According to PBEsol, ordered Ga0.25Al0.75P0.25Sb0.75 (Cm) has an energy of formation of -0.17 eV per atom.